Task: estimate the r2SCAN+rVV10 result for a surface Al atom (bonded to 6 Ru and 4 Al, and to Mg of the adsorbate; 0.1 Å below the adsorbate-free surface's top heavy atom; one of 2 alike) beside intact adsorbed MgCp2 on bare RuAl (110) substrate (θ = 1.00 nm⁻²) (remark: partly dissociated, with a bond stretched by over 18%; at best metastable, as a reacted form is lower).
Answer: smallest bond length d(Al–Ru) 2.52 Å, longest Al–Ru bond length 2.60 Å, smallest bonded Al–Al distance 2.88 Å, d_max(Al–Al) 3.00 Å and surface–adsorbate Al–Mg bond length 3.01 Å